Compound & Space group & Case & Functional & Lowest plasmon energy (best-conducting or mean polarization) [eV] \\
\hline
Ca3Pd & Cmcm & wavelength: 633, thickness: 10 & PBEsol, for the best-conducting or the mean polarisation & 9.19 \\